| Compound | Space group | Theory | Curie temperature excluding 4f moments [K] | Magnetic ordering temperature in the mean-field approximation with 4f moments omitted [K] | Curie–Weiss temperature excluding 4f moments [K] | Magnon energy bandwidth [meV] | D_sw [meV Å²] | Exchange stiffness coefficient [pJ/m] |
|---|---|---|---|---|---|---|---|---|
| orthorhombic MnTbO3 | Pnma | r2SCAN+U | 105 | 167 | 167 | 45 | 38 | 1.1 |